Simulation summary

Compound; Symmetry; Case; Method; Remark; Isotropic ³¹P hyperfine coupling constant [MHz]; ³¹P anisotropic hyperfine coupling constant b (A∥ = a + 2b) [MHz]
zinc-blende GaP; F-43m; Os on Ga's site, charge 0, spin 1/2, about C3v symmetry, nucleus: P with 4 Ga at 2.36 Å, 5.88 Å from the atom with the most spin, mean of 3 alike; r2SCAN on HSE06 geometries; the isotropic part lacks core polarization; 47.9; 3.50